DFT results

Crystal	Case	Method	Remark	NQCC C_Q for Ga-71 [MHz]
underdense amorphous InGaZnO4 of density 4.75 g/cm³	Ga atom (bonded to 4 O at 1.82 to 1.84 Å), defect-free quenched configuration #3	LAK on r2SCAN geometries	such values missed their lab check; a learned potential made the glass	-9.6
a-In–Ga–Zn–O with cation ratio In:Ga:Zn = 2:2:1	Ga atom (bonded to 4 O; 2.32 Å from the defect) at interstitial H (charge +1; as a hydroxyl; nearest metals Ga at 2.3 Å, Ga at 2.5 Å, Ga at 2.6 Å, In at 2.7 Å and In at 3.5 Å)	HSE06 on r2SCAN geometries	such values missed their lab check; a learned potential made the glass; includes a lasting rearrangement of the glass	14.9
a-In–Ga–Zn–O with cation ratio In:Ga:Zn = 2:1:1	Ga atom (bonded to 5 O; to 4 O without the defect; 2.38 Å from the defect) at interstitial H (charge +1; as a hydroxyl; nearest metals Ga at 2.4 Å, In at 2.7 Å, In at 2.8 Å, Ga at 2.9 Å and Zn at 3.0 Å)	LAK on r2SCAN geometries	such values missed their lab check; a learned potential made the glass	-15.7
glassy Ga2O3	Ga atom (bonded to 5 O at 1.81 to 2.04 Å), defect-free quenched configuration #2	HSE06 on r2SCAN geometries	such values missed their lab check; a learned potential made the glass	-27.9